crystal; space group; functional; result
MnSbF7; C2/m, No. 12; r2SCAN+rVV10; "density 3.44 g/cm^3; E_hull (compound itself excluded from the hull) 62 meV per atom; E_coh per atom 3.99 eV atom⁻¹"
SrGa2Ge2; P-3m1, No. 164; DFT-r2SCAN; "density 5.33 g/cm^3; E_coh per atom 3.44 eV atom⁻¹; N(E_F) 0.141 per eV per atom"